Computed values

Task: estimate the (RPA+rSE)@PBEsol//r2SCAN+rVV10 result for the reaction OH(surface) + HCl(g) → Cl(surface) + H2O(g) on half-OH, half-H terminated Ge(100)-(2×1) surface (one of each per dimer, every OH on the same side of the row) with Cl in place of 3.1 OH per nm² (periodic surface cell, 1.28 nm² in area) (remark: r2SCAN+rVV10 missed its lab check on metals).
Answer: avg. reaction energy, zero to current coverage -0.51 eV

Task: estimate the LAK on r2SCAN geometries result for anatase TiO2 (I41/amd) with Sb on 1.56% of the Ti sites (4.6×10²⁰ cm⁻³) (periodic array of neutral dopants, at the undoped r2SCAN lattice, no spin-orbit coupling) (remark: not checked against measurements).
Answer: folding-corrected band slope dE/dk at the Fermi surface relative to the undoped band's 0.98, band-unfolding weight on the Fermi surface 97 %, proportion of the band's wavefunction weight on Sb sites at E = E_F 0.0 % and replaced-atom character of the undoped band at the Fermi surface 1.5 %

Task: estimate the LAK on r2SCAN geometries result for an O atom (bonded to 2 In and 1 Ga; 2.52 Å from the defect) at an O vacancy holding two H (charge +2; as one H on metal and a hydroxyl; the missing O was bonded to 3 In and 1 Ga; nearest metals In at 2.0 Å, In at 2.2 Å, Ga at 2.4 Å, In at 2.8 Å and In at 3.8 Å) in In-Ga-O in the amorphous phase (In:Ga at. ratio 1:1) (remark: such values missed their lab check; a learned potential made the glass).
Answer: nuclear quadrupole coupling constant C_Q of ¹⁷O 3.44 MHz

Q: What does HSE give for the W-vacancy pair (W_Hf–V_Zr) in ordered Hf0.5Zr0.5O2 (space group Pc) (polar orthorhombic phase, Hf and Zr in alternate (001) planes, charge -3, spin 1/2, about C1 symmetry, nucleus: Zr with 7 O at 2.04 to 2.25 Å, 3.47 Å from the atom with the most spin) (remark: not checked against measurements)?
A: The ⁹¹Zr quadrupole coupling constant C_Q is 17.2 MHz and the asymmetry parameter of the electric-field-gradient (EFG) tensor is 0.74.

Q: What does HSE give for oxygen vacancy near the a-La2O3/a-SiO2 interface (0.3 Å deep in the a-SiO2 layer measured from interface 1, bonded to 2 La and 1 Si) (remark: one site in one model; a metastable level; this method missed its lab check)?
A: The vertical defect level above the valence band edge of amorphous La2O3, charge state +1 to 0 is 3.77 eV, the reorganization energy in the final charge state, q = +1 → 0 is 1.60 eV, the vertical defect level above the valence band edge of amorphous La2O3, charge state 0 to +1 is 0.63 eV, the reorganization energy in the final charge state, q = 0 → +1 is 1.55 eV and the mass-weighted atomic displacement on charge capture or emission, ΔQ (+1/0) is 4.7 amu^½ Å.

Task: estimate the r²SCAN result for RuSi (space group Pm-3m) (under (123)[11-1] shear, all other stress components relaxed) (remark: past the first instability in r2SCAN).
Answer: minimum acoustic wave modulus ρv_min² (14% shear strain) 47.5 GPa and minimum acoustic wave modulus ρv_min² (21% shear strain) 13.6 GPa

Q: What does RPBE//rev-vdW-DF2 give for Al(CH3)2Cl* dissociating to Al(CH3)2* + Cl* on Al/Sc-terminated Al3Sc(111) at 2.5 Me-amd/nm² (2.03 nm² cell, Me-amd: N,N'-dimethylacetamidinate) (remark: the reactant is unbound in this method, so this means little)?
A: The forward barrier E_a,fwd, referenced to the adsorbed reactant is 0.54 eV.

Task: estimate the ωB97M-V//ωB97X-D3(BJ) result for an intermediate of the gas-phase ligand exchange ZrHCl3 + BH3 → ZrH2Cl2 + BH2Cl (singlet, with both the old and the new bonds) (remark: not checked against measurements).
Answer: ΔH_298 with respect to the isolated reactants -86.2 kJ mol⁻¹